{"formula": "lithium gold phosphide (Li2AuP)", "sg": "P-3m1, #164", "case": "neutral Au vacancy, 72-atom supercell, +1.2% in-plane biaxial strain, (0001)-oriented in the ordered crystal's frame", "xc": "DFT (PBEsol)", "average DOS within approximately ±0.4 eV of the Fermi level [states/eV per atom]": 0.087}
{"formula": "intermetallic PdAuPb4", "sg": "I422, #97", "xc": "r2SCAN meta-GGA", "average DOS within approximately ±0.4 eV of the Fermi level [states/eV per atom]": 0.435}
{"formula": "cubic Laves phase W2Hf", "case": "neutral W vacancy, 24 atoms/cell", "xc": "r2SCAN+rVV10", "average DOS within approximately ±0.4 eV of the Fermi level [states/eV per atom]": 0.637}
{"formula": "molybdenum monoboride", "sg": "I41/amd, #141", "case": "(110) face, 5.5 Å thick film", "xc": "DFT (PBEsol)", "average DOS within approximately ±0.4 eV of the Fermi level [states/eV per atom]": 0.548}
{"formula": "cobalt nickel silicide (CoNi3Si4)", "sg": "Pm, #6", "xc": "r2SCAN meta-GGA", "average DOS within approximately ±0.4 eV of the Fermi level [states/eV per atom]": 0.275}
{"formula": "scandium vanadium nitride (ScV4N5)", "sg": "P4/mmm, #123", "case": "neutral N vacancy (4-fold site), 30 atoms/cell", "xc": "DFT (PBEsol)", "average DOS within approximately ±0.4 eV of the Fermi level [states/eV per atom]": 0.569, "spin polarization P close to the Fermi level [%]": -2.23, "net spin magnetization integrated over the cell [μB]": 0.782, "maximum spin magnetic moment on a single atom [μB]": 0.058}
{"formula": "bcc tantalum", "xc": "PW91", "average DOS within approximately ±0.4 eV of the Fermi level [states/eV per atom]": 1.317}
{"formula": "NiAs-type PtSb", "xc": "DFT (PBE)", "average DOS within approximately ±0.4 eV of the Fermi level [states/eV per atom]": 0.490}
{"formula": "D024 Pt3Hf", "case": "Y substituting for Hf (site 1 of 2), sublattice concentration 1/8", "xc": "DFT (PBEsol)", "average DOS within approximately ±0.4 eV of the Fermi level [states/eV per atom]": 0.346}
{"formula": "ordered Ta0.5Nb0.5Al3", "sg": "C2/m, #12", "xc": "MS2", "average DOS within approximately ±0.4 eV of the Fermi level [states/eV per atom]": 0.155}
{"formula": "intermetallic ZnBi", "sg": "Pbca, #61", "xc": "WC", "average DOS within approximately ±0.4 eV of the Fermi level [states/eV per atom]": 0.160}
{"formula": "1T-PtSSe", "xc": "GFN1-xTB (tight binding)", "average DOS within approximately ±0.4 eV of the Fermi level [states/eV per atom]": 0.267}
{"formula": "Ir2PtNiSi4", "sg": "Pm", "xc": "DFT (PBE)", "average DOS within approximately ±0.4 eV of the Fermi level [states/eV per atom]": 0.212}
{"formula": "intermetallic BaFeNiAl9", "sg": "P-6m2, #187", "xc": "DFT (PBEsol)", "average DOS within approximately ±0.4 eV of the Fermi level [states/eV per atom]": 0.274, "mixing enthalpy with respect to P6/mmm BaFe2Al9 and P6/mmm BaNi2Al9 [meV per atom]": -27.73}
{"formula": "Cu3SbSe4", "sg": "I-42m, #121", "case": "neutral Sb antisite on the Cu site (site 1 of 2), 32 atoms/cell", "xc": "r2SCAN meta-GGA", "average DOS within approximately ±0.4 eV of the Fermi level [states/eV per atom]": 0.369}
{"formula": "NbZrHf4C2N4", "sg": "Amm2, #38", "xc": "DFT (PBEsol)", "average DOS within approximately ±0.4 eV of the Fermi level [states/eV per atom]": 0.276, "mixing enthalpy with respect to I4mm Hf2ZrCN2 and I4mm Hf2NbCN2 [meV per atom]": -0.032}